First-principles data

Compound  Space group  Method  ⟨d⟩ from the As site to its 4 NNs [Å]
ordered In<sub>0.75</sub>Ga<sub>0.25</sub>As<sub>0.75</sub>Sb<sub>0.25</sub>  Pm  DFT-PBEsol  2.615
In<sub>2</sub>As<sub>3</sub>Al<sub>3</sub>N<sub>8</sub>  Pm  DFT-PBE  2.231
In<sub>2</sub>AlAsSb<sub>2</sub>  Cm  DFT-PBEsol  2.608